crystal  space group  system  theory  remark  lowest zone-center optical phonon frequency (negative if imaginary) [cm-1]
trigonal MgDyAlPb$_2$  P3m1  -  PET-OMat-S (machine-learned potential)  -  54.77
cubic perovskite SrFeO3  Pm-3m  +4.5% uniaxial strain along [001]  r2SCAN  doubtful  76.51